Simulation summary

GGA-PBEsol gives RuAlN2 (P-4m2) a C12 of 120.2 GPa, a C13 of 217.3 GPa, a C33 of 410.1 GPa, a C44 of 88.41 GPa, a largest local spin magnetic moment μ_spin of 0.312 μB and a VRH Poisson's ratio of 0.357. GGA-PBEsol gives VZr2N3 (I4/mmm) (remark: not the ground state) a C12 of 203.0 GPa, a C13 of 107.4 GPa, a C33 of 515.4 GPa, a C44 of 104.8 GPa, a VRH Poisson's ratio of 0.258 and a polycrystalline longitudinal elastic wave velocity v_l of 7.963 km s⁻¹. GGA-PBEsol predicts that CoTi3 (P4/mmm, #123) has a C12 of 113.0 GPa, a C13 of 108.6 GPa, a C33 of 190.4 GPa, a C44 of 69.76 GPa, a largest local spin magnetic moment μ_spin of 0.306 μB and a VRH Poisson's ratio of 0.327.